## amorphous InGaZnO4, In atom (bonded to 6 O; 3.59 Å from the defect) at interstitial H (charge -1; as H on metal; nearest metals Zn at 1.7 Å, In at 1.9 Å, Zn at 2.4 Å, In at 3.1 Å and Ga at 3.5 Å)
DFT (r2SCAN) results
remark: such values missed their lab check, which had only other elements; a learned potential made the glass; usually not the lowest form at this charge
quadrupole coupling C_Q of ¹¹⁵In: -143 MHz
field-gradient asymmetry η: 0.80